Calculated properties

RPBE ΔSCF on r2SCAN+rVV10 geometries run on clean cubic TaN(100) in a distorted geometry, surface Ta atom (bonded to 5 N, and to C of the adsorbate; 0.5 Å below the adsorbate-free surface's top heavy atom) beside reacted CF4 (split into CF2 (on Ta) and 2 × F (on Ta)), 0.65 nm⁻² coverage (remark: its lab check passed, but had no case like this; the thin slab distorts; the surface is metastable, as it has a lower form; the slab is probably too thin, so it may be 0.4 eV off; its calibration, in a metal, may not carry over; other products may be lower) finished: core-level Ta 4f7/2 binding energy (from the Fermi level, calibrated to one measured line) = 23.32 eV
r2SCAN with semicore states run on In-Ga-Zn oxide (amorphous, 2:1:1 metal atomic ratio), In atom (bonded to 6 O at 2.07 to 2.42 Å), defect-free, melt-quenched sample 6 (remark: such values missed their lab check, which had only other elements; a learned potential made the glass) finished: quadrupole coupling C_Q of ¹¹⁵In = 332 MHz
HSE06 run on rutile (titanium dioxide), iron dopant on a titanium site (Fe_Ti), charge +1, spin 3/2, about C2v symmetry, nucleus: O with 3 Ti at 1.92 to 2.03 Å, 3.54 Å from the atom with the most spin, mean of 2 alike (remark: this charge is never the stable one; the ground state is unsure) finished: isotropic ¹⁷O hyperfine coupling a = -0.16 MHz, axial ¹⁷O hyperfine coupling b (A∥ = a + 2b) = -0.38 MHz, net spin on the atom (in its Voronoi cell) = 0.003 electrons, net p spin on the atom (in its PAW sphere) = 0.003 electrons
LAK on r2SCAN geometries run on In-Ga-Zn oxide (amorphous, 2:3:1 metal atomic ratio), Ga atom (bonded to 5 O; 2.85 Å from the defect) at an O vacancy holding one H (charge -1; as H on metal; the missing O was bonded to 1 In and 2 Ga; nearest metals Ga at 1.8 Å, Ga at 1.8 Å, In at 2.1 Å, Ga at 3.6 Å and Ga at 3.6 Å) (remark: such values missed their lab check; a learned potential made the glass; it may ionize in a larger cell; metals trap two of the electrons, and in HSE06 such forms are almost never as stable as charge +1) finished: quadrupole coupling C_Q of ⁷¹Ga = 8.8 MHz
r2SCAN ΔSCF run on O-enriched TiN(001)/monoclinic ZrO₂(010)/TiN(001) heterostructure (O excess of 5.5 nm⁻²), O atom (bonded to 3 Zr at 2.08 to 2.16 Å; 4.2 Å into the monoclinic ZrO2(010) from the electrode's outer plane) in a stack (remark: atoms' shifts narrowly missed their lab check; one small model of the interface; the oxide's binding energies are probably too high) finished: core-level O 1s binding energy (from the Fermi level, calibrated to one measured line) = 530.20 eV
r2SCAN + Boltzmann transport with a constant mean free path run on Y2Ni2Ga [Immm], r2SCAN structure, axes a < b < c (remark: this method missed its lab check; so anisotropic that a polycrystal's value can lie far from the mean) finished: apparent carrier density from the size of the mean Hall coefficient at 295 K = 2.25 ×10²² cm⁻³, Hall mobility at 295 K per nm of mean free path = 1.90 cm²/(V s)
rev-vdW-DF2 run on Al(iPr-amd)I adsorbed on Al-terminated θ-CuAl2(001), iPr-amd: N,N'-diisopropylacetamidinate finished: shortest bond from adsorbate Al to surface Al = 2.53 Å, shortest bond from adsorbate C to surface Al = 2.10 Å, shortest bond from adsorbate N to surface Al = 2.02 Å, Al-C bond length within the adsorbate = 2.50 Å, longest C-C bond length within the adsorbate = 1.53 Å, longest Al-N bond length within the adsorbate = 1.97 Å
ωB97M-V//PBE0-D3(BJ) run on gaseous MoCl3(OiPr)2 finished: ground-state spin multiplicity = 2